tetragonal Ag8AlBa16O32Sc7 in I4/mmm; HSE06; theoretical energy gap including spin-orbit interaction: 3.12 eV
rhombohedral Al12BaO24Se2Sr7 in R3m; HSE06; theoretical energy gap including spin-orbit interaction: 3.94 eV; volumetric mass density: 3.29 g/cc; E_compound − E_competing phases: 0 meV per atom
trigonal GeO88Sr7Ta32 in P312; HSE06; theoretical energy gap including spin-orbit interaction: 4.29 eV
monoclinic Bi16HfO40Zr7 in Cm; r2SCANh; theoretical energy gap including spin-orbit interaction: 2.10 eV; volumetric mass density: 9.38 g/cc; E_compound − E_competing phases: 63 meV per atom
monoclinic BeMg15S8Te8 in C2; HSEsol; theoretical energy gap including spin-orbit interaction: 3.21 eV; volumetric mass density: 3.24 g/cc; E_compound − E_competing phases: 73 meV per atom
Ca7CdIn16O32 in P-43m; r2SCANh; theoretical energy gap including spin-orbit interaction: 3.31 eV; volumetric mass density: 5.76 g/cc; E_compound − E_competing phases: 13 meV per atom
trigonal Ag17Al9In9LiO36 in P3m1; r2SCANh; theoretical energy gap including spin-orbit interaction: 2.01 eV; volumetric mass density: 6.71 g/cc; E_compound − E_competing phases: 114 meV per atom
rhombohedral B144HgMg15N16 in R3m; HSE06; theoretical energy gap including spin-orbit interaction: 2.08 eV
tetragonal Be15HgTe32Zn16 in I-4m2; HSEsol; theoretical energy gap including spin-orbit interaction: 2.17 eV; volumetric mass density: 5.64 g/cc; E_compound − E_competing phases: 23 meV per atom
monoclinic Ga8Gd7LaO24 in Cm; HSE06; theoretical energy gap including spin-orbit interaction: 5.60 eV
orthorhombic Ge7O16Sn in Pmmm; HSE06; theoretical energy gap including spin-orbit interaction: 3.54 eV; volumetric mass density: 6.35 g/cc; E_compound − E_competing phases: 30 meV per atom
orthorhombic BrF3Nb8O28Ta4 in Cmmm; HSE06; theoretical energy gap including spin-orbit interaction: 3.18 eV; volumetric mass density: 6.32 g/cc; E_compound − E_competing phases: 88 meV per atom